First-principles data

PET-OMat-S (machine-learned potential) gives Li2InScSSe3 in P1 a lowest zone-centre optic mode frequency (negative when imaginary) of 64.25 cm⁻¹.

HSE06 gives SrTaH7 in P2_1/m a cell volume per atom of 9.9 A^3/atom.

vdW-DF2 predicts that La2RhCuGe4 in Amm2 has a density of states within about 0.2 eV of the Fermi energy of 0.406 states/eV per atom.

PET-OMat-S (machine-learned potential) predicts that MnFeCo3PtNi2 in P2/m (+1.2% biaxial strain in the (001) plane) has a cell volume per atom of 12.0 A^3/atom.

r2SCAN predicts that KBa2O6Br in R-3 (on the lattice of KBa2O6I) has a threshold energy for strong absorption (10 per micrometer) of 3.352 eV, a reflectivity at 589 nm of 11.54 %, a refractive index at 589 nm of 2.029, an absorption index k at 589 nm of 0.011, a refractive index at 193 nm of 2.427 and an absorption index k at 193 nm of 0.329.

vdW-DF3-opt2 gives ordered Al0.75Ga0.25O in C2 (-2% biaxial strain in the (001) plane) a directional harmonic mean hole mass ⟨1/mh*⟩⁻¹ of 1.088 m_e.

SCAN predicts that Cu2ZnGeS2Te2 in C2 has a calculated min. direct gap of 0.314 eV.

LDA predicts that ordered NiZr0.5Ti0.5 in C2/m (at 5 GPa) has a calculated electronic band gap of 0.00 eV.

r2SCAN predicts that ordered Cr4In0.5Ga0.5 in P4/m (+1.5% shear strain between [110] and [001]) has a calculated electronic band gap of 0.00 eV.

r2SCAN predicts that Sn3Ge12Pb in P3m1 (+1% uniaxial strain along [11-20]) has a cell volume per atom of 26.3 A^3/atom.

LDA gives W3Ta2NbAl2 in Pm (remark: doubtful: it includes the strain energy of another functional's geometry) a formation energy per atom of -0.11 eV/atom.

PBEsol gives MoCrGaC in P-3m1 an elastic modulus C33 of 344.7 GPa, an elastic modulus C44 of 138.3 GPa, a νH of 0.271, a longitudinal wave velocity of the polycrystalline aggregate of 6.497 km s⁻¹, a speed of sound (shear waves, polycrystal) of 3.640 km s⁻¹ and a θD from elastic constants of 528.7 K.

vdW-DF3-opt1 predicts that Kr in Im-3m has a cell volume per atom of 43.0 A^3/atom.

r2SCAN gives Zr2TaNbGe2 in Immm a calculated electronic band gap of 0.00 eV.

AK13 gives C18H24N2O4 in P-1 a directional harmonic mean hole mass ⟨1/mh*⟩⁻¹ of 2.272 m_e.

HSE06+D3(BJ) gives Au2GeSe3 in Cmc2_1 (+1.5% biaxial strain in the (100) plane) a calculated min. direct gap of 1.903 eV.